rev-vdW-DF2 predicts that Ir(CH3NC(CH2)NCH3) adsorbed on Si-terminated IrSi(011) (axes b < a < c) has a closest Ir(ads)–Si(surf) contact of 2.26 Å, a shortest Ir-Ir bond length at the adsorbate/surface interface of 2.64 Å, a closest C(ads)–Si(surf) contact of 1.98 Å, a closest N(ads)–Si(surf) contact of 1.81 Å, a d(C–C) in the adsorbate of 1.48 Å and a longest C-N bond length in the adsorbate of 1.48 Å.